First-principles data

| Compound | Space group | Case | Method | Remark | Result |
|---|---|---|---|---|---|
| tetragonal SnNiAu2 | P4/mmm | - | GGA-PBEsol | doubtful | mean Fermi velocity 5.789 10⁵ m/s |
| VRh3 | Pm-3m | +1.6% biaxial strain in the (001) plane | r²SCAN+rVV10 | - | mean Fermi velocity 4.981 10⁵ m/s; energy relative to the unstrained cell 9.555 meV/atom; mean in-plane stress, positive in tension 7.046 GPa |
| tetragonal In2CaSb | P4/mmm | - | WC | doubtful | mean Fermi velocity 7.477 10⁵ m/s |
| cubic Zn3Sn | Pm-3m | - | r²SCAN | doubtful | mean Fermi velocity 14.13 10⁵ m/s |
| trigonal Bi2Zn | P-3m1 | - | HSE | - | mean Fermi velocity 9.139 10⁵ m/s |
| CuInSTe | R3m | - | GGA-PBEsol | doubtful | mean Fermi velocity 3.774 10⁵ m/s |
| tetragonal Ru2MoTi | P4/mmm | ε_biax = +0.8% in the (100) plane | TPSS | - | mean Fermi velocity 4.316 10⁵ m/s |
| orthorhombic AgPd | Pmmn | - | rev-vdW-DF2 | - | mean Fermi velocity 3.980 10⁵ m/s; shear modulus (Hill average) 47.20 GPa; Young's modulus (Hill average) 126.9 GPa; Poisson's ratio (Hill average) 0.344; longitudinal speed of sound in a polycrystal 4.263 km/s; transverse speed of sound in a polycrystal 2.078 km/s |